First-principles data

Task: estimate the transition-state theory with Eckart tunneling on PW6B95-D3(BJ)//ωB97X-D3(BJ) result for the gas-phase protolysis Pt(CH3)2(NH2)Cp + NH3 → Pt(CH3)(NH2)2Cp + CH4 (remark: the same calculation in ωB97M-V missed its lab check on rates).
Answer: log10 of the bimolecular rate constant in cm³/(molecule·s) at 100 °C (high-pressure limit) -38.4, log10 of the bimolecular rate constant in cm³/(molecule·s) at 200 °C (high-pressure limit) -33.4, log10 of the bimolecular rate constant in cm³/(molecule·s) at 300 °C (high-pressure limit) -30.0 and log10 of the bimolecular rate constant in cm³/(molecule·s) at 400 °C (high-pressure limit) -27.5

Task: estimate the RPBE//r2SCAN+rVV10 result for the etch step (*Ge)Ge(OH)3 + H2O(g) + NH3(g) → *GeH + Ge(OH)4(g) + NH3(g) (H2O breaking the last Ge-Ge back bond, with NH3 as the proton's relay; once the site has reacted with 2 H2O) on Ge(100)-(2×1), with one H on each dimer atom (1.28 nm² cell) (remark: r2SCAN+rVV10 missed its lab check on barriers).
Answer: E_act (adsorbed reactants → TS) 1.11 eV, energy of the transition state with respect to the infinitely separated reactants 0.65 eV and effective activation energy Ea,eff (largest rise from any state to any subsequent state, desorption included) 1.11 eV

Q: What does DFT-HSE06 give for a single oxygen vacancy with an added NH unit near the amorphous HfO2/amorphous InGa3Zn2O8 heterointerface (in the amorphous InGa3Zn2O8, 0.7 Å away from interface 1) (remark: one site in one model; shallow levels aren't counted; the passivant doesn't stay bonded at the defect; the defect moves or rebonds away from this site; includes a wider rearrangement of the stack; a more oxidized form may be more stable)?
A: The energetically favored charge state with the Fermi level at the top of the valence band of amorphous InGa3Zn2O8 is 6 e.

Task: estimate the r2SCAN ΔSCF on r2SCAN+rVV10 geometries result for a Cl atom (in Cl3Si; bonded to Si; one of 3 alike) of the adsorbed product of the step SiCl4 → SiCl3* + Cl* on uncovered (111) face of aluminum (coverage 0.91 × 10¹⁴ cm⁻²) (remark: its lab check passed, but had no case like this; the product may have lower forms).
Answer: Cl 2p3/2 core-level binding energy relative to EF (calibrated against one experimental peak) 199.26 eV

Q: What does DD-RSH-CAM give for Zn on Hf's site in HfZrO4 (P21) (an ordered alloy)?
A: The displacement of Zn from the lattice site in charge state +2 is 0.49 Å.

Q: What does TASK give for the N_O substitutional defect near the Al2SiO5/GaN(0001) interface (Ga-face (0001) GaN/amorphous Al2SiO5 interface 1, 0.8 Å on the a-Al2SiO5 side, bonded to 2 Al + 1 Ga) (remark: one site in one model; shallow levels aren't counted)?
A: The preferred charge state in the p-type limit (Fermi level at the GaN VBM) is 2 e and the stable charge q at the GaN conduction-band edge Fermi level position is -1 e.

Task: estimate the DFT-r2SCAN result for an O atom (bonded to 2 In and 1 Ga; 2.72 Å from the defect) at interstitial H (charge -1; as a hydroxyl; nearest metals Ga at 2.3 Å, In at 2.6 Å, In at 2.8 Å, Ga at 3.0 Å and In at 3.3 Å) in amorphous In-Ga mixed oxide with a molar In-to-Ga ratio of 3:1 (remark: such values missed their lab check; a learned potential made the glass; the structure isn't a minimum in HSE06; it may ionize in a larger cell; metals trap two of the electrons, and in HSE06 such forms are almost never as stable as charge +1; includes a lasting rearrangement of the glass).
Answer: ¹⁷O QCC (C_Q) 4.93 MHz and asymmetry ηQ of the quadrupole coupling tensor 0.16

Task: estimate the LAK on r2SCAN geometries result for an O atom (bonded to 1 In, 1 Ga and 2 Zn; 2.88 Å from the defect) at interstitial H (charge +1; as a hydroxyl; nearest metals Ga at 2.3 Å, Ga at 2.4 Å, Zn at 2.5 Å, Zn at 2.9 Å and Ga at 3.1 Å) in non-crystalline In–Ga–Zn oxide with [In]:[Ga]:[Zn] = 1:3:2 (remark: such values missed their lab check; a learned potential made the glass; includes a lasting rearrangement of the glass).
Answer: ¹⁷O QCC (C_Q) -1.35 MHz

Q: What does ωB97M-V/SMD//B3LYP-D4 with no outer waters give for aqueous [Ta(HPO4)(H2PO4)(OH)3]⁻ (distorted octahedral, singlet, ligand bound by 3 phosphoryl O, protonated at phosphoryl O ×3; ligand, in any protonation state: phosphate)?
A: The highest occupied MO energy is -10.776 eV, the lowest unoccupied molecular orbital (LUMO) energy (state may be diffuse) is 0.710 eV, the implicit solvation energy is -290.9 kJ/mol and the electric dipole moment with respect to the center of mass is 11.18 D.

Task: estimate the DFT-PBEsol result for vacancy-mediated magnesium diffusion on the scandium sublattice in cubic Sc2O3 (path: the lowest for long-range travel, charge -4) (remark: the pair may not be bound; a rival form or path lies close; not checked against measurements).
Answer: ΔVm (> 0 if the migration barrier rises under compression) 3.2 Å^3, rate of change of the diffusion barrier with equibiaxial tensile strain in the (001) plane, lowest value over orientations -172 meV/%, highest slope of migration energy vs. tensile biaxial strain in the (001) plane among hop orientations 89 meV/%, smallest signed change in migration barrier per unit tensile strain over all orientations, uniaxial stress along [110] -94 meV/% and max. dE_m/dε over orientations (uniaxial stress ∥ [110], tensile ε > 0) 54 meV/%

Task: estimate the DFT-r2SCAN result for O vacancy with added N near the amorphous Al2O3/amorphous InGaZnO4 interface (in the amorphous Al2O3, 2.0 Å away from interface 1) (remark: one site in one model; a lower state of another sort isn't counted; a lower structure may be missing; the defect moves or rebonds away from this site; includes a wider rearrangement of the stack; an unsure charge correction; not checked against measurements).
Answer: reaction energy for defect passivation using N2 molecules as source or sink of atoms, Fermi level at the middle of the amorphous InGaZnO4 band gap (exothermic negative) 1.26 eV and reaction energy of passivation by NH3 with release of 3/2 H2, Fermi level at midgap of amorphous InGaZnO4 (negative = exothermic) 2.25 eV

Q: What does RPBE on r2SCAN geometries give for Re migration by the vacancy mechanism in Ti2CN (I41/amd) (an ordered alloy, on Ti's site, paired with a vacancy of Ti) (remark: the same calculation in r2SCAN missed its lab check; diffusion in real samples may be far faster)?
A: The activation energy of diffusion with equilibrium vacancies, referenced to bulk Ti is 8.87 eV.

Q: What does ωB97M-V/C-PCM//B3LYP-D4 give for the aqueous cleavage of the Ge-H bond of GeH3-H by HF2⁻ with NH4⁺ (3 additional explicit water molecules, 1 M preassociated etchant, direct pathway without adduct formation) (remark: this method missed its lab check)?
A: The Gibbs free energy of the reactant complex relative to the separated reactants at 25 °C is 39.4 kJ/mol, the G(TS) − ΣG(isolated reactants) at 25 °C for Ge–F formation and Ge–H scission with H transfer is 129.7 kJ/mol and the free energy of the product complex with respect to the isolated reactants at 25 °C is 17.4 kJ/mol.

Task: estimate the DFT-r2SCAN result for an O atom (bonded to 1 In and 2 Ga; 3.50 Å from the defect) at an O vacancy holding one H (charge -1; as H on metal; the missing O was bonded to 2 In and 1 Ga; nearest metals In at 1.6 Å, Ga at 1.8 Å, In at 2.5 Å, Ga at 3.1 Å and Ga at 3.3 Å) in amorphous In-Ga mixed oxide with a molar In-to-Ga ratio of 1:2 (remark: such values missed their lab check; a learned potential made the glass; metals trap two of the electrons, and in HSE06 such forms are almost never as stable as charge +1).
Answer: ¹⁷O QCC (C_Q) 4.70 MHz and asymmetry ηQ of the quadrupole coupling tensor 0.57

Q: What does PBEsol ΔSCF on r2SCAN+rVV10 geometries give for a Si atom (bonded to 3 H, and to Ir of the surface) of intact adsorbed SiH3 on (2×2)-O_fcc/Ir(111) at θ_O = 0.25 (coverage 0.98 × 10¹⁴ cm⁻²) (remark: its lab check passed, but had no case like this; at best metastable, as a reacted form is lower)?
A: The Si 2p3/2 core-level binding energy relative to EF (calibrated against one experimental peak) is 98.74 eV.

Q: What does r2SCAN+rVV10 give for a free-standing (001) film of 6 cation layers cut from monoclinic (P21/c) Hf0.5Zr0.5O2 (Hf and Zr in alternate planes, 2×1 cell, bare, doped with 1 Ce for Hf per 53 Å² cell, dopants in the middle layers) (remark: not checked against measurements; the k-mesh can miss a band edge)?
A: The vacuum level minus VBM at the face whose vacuum level was higher before doping is 7.85 eV, the IE at the face with the lower vacuum level in the undoped film is 7.35 eV, the electron affinity at the face with the higher pre-doping vacuum level is 6.01 eV, the electron affinity of the surface that had the lower vacuum level before doping is 5.51 eV and the calculated band gap (counting any surface states) is 1.84 eV.